{"compound": "trigonal Al₅InP₃Sb₃", "space_group": "P3m1", "method": "r²SCAN", "lowest optical phonon at the zone centre (negative if imaginary) [cm⁻¹]": 31.49, "mean lattice thermal conductivity at 300 K [W/(m K)]": 17.10, "lattice thermal conductivity across the c axis at 300 K [W/(m K)]": 21.99, "mean lattice thermal conductivity at 300 K with a single isotope of each element [W/(m K)]": 17.34}
{"compound": "open-framework silicon (Si24)", "system": "+0.8% [010] uniaxial strain", "method": "PBEsol", "lowest optical phonon at the zone centre (negative if imaginary) [cm⁻¹]": 55.08}
{"compound": "orthorhombic HfY₃N₄", "space_group": "Cmmm", "method": "PBEsol", "lowest optical phonon at the zone centre (negative if imaginary) [cm⁻¹]": 113.6, "electron-phonon coupling constant λ": 0.313, "electrons' mean free path at 300 K [nm]": 13.48}
{"compound": "orthorhombic Ni₂Ti", "space_group": "Cmcm", "system": "uniaxially strained by +2% along [010], zero transverse strain", "method": "HSE06", "lowest optical phonon at the zone centre (negative if imaginary) [cm⁻¹]": 78.33}
{"compound": "monoclinic ReSeTe", "space_group": "Pm", "method": "rVV10", "lowest optical phonon at the zone centre (negative if imaginary) [cm⁻¹]": 90.58}
{"compound": "CdHgZn2Se4", "space_group": "Amm2", "method": "PET-OMat-S (machine-learned potential)", "lowest optical phonon at the zone centre (negative if imaginary) [cm⁻¹]": 25.85, "mean lattice thermal conductivity at 300 K [W/(m K)]": 2.261, "mean lattice thermal conductivity at 300 K with a single isotope of each element [W/(m K)]": 2.292}
{"compound": "MnCu2Sb", "space_group": "Fm-3m", "method": "HSE06", "lowest optical phonon at the zone centre (negative if imaginary) [cm⁻¹]": 93.49}
{"compound": "orthorhombic ordered RhSn₁.₅Ge₀.₅", "space_group": "Fmm2", "method": "r²SCAN", "lowest optical phonon at the zone centre (negative if imaginary) [cm⁻¹]": 56.25}
{"compound": "orthorhombic ordered NbAs₀.₁₂₅P₀.₈₇₅", "space_group": "Cmm2", "system": "-0.8% isotropic strain within the (010) plane", "method": "PBEsol", "lowest optical phonon at the zone centre (negative if imaginary) [cm⁻¹]": 94.25}
{"compound": "Ga4TeSeS2", "space_group": "Cm", "method": "HSE06+D3(BJ)", "lowest optical phonon at the zone centre (negative if imaginary) [cm⁻¹]": 60.20}
{"compound": "tetragonal Au₅SiP", "space_group": "P4/mmm", "method": "MACE-MPA-0 (machine-learned potential)", "lowest optical phonon at the zone centre (negative if imaginary) [cm⁻¹]": -111.5}
{"compound": "LaRh2Si2N", "space_group": "I4/mmm", "system": "+4.5% biaxial strain in the (100) plane, other dimensions held", "method": "r²SCAN", "lowest optical phonon at the zone centre (negative if imaginary) [cm⁻¹]": 75.77}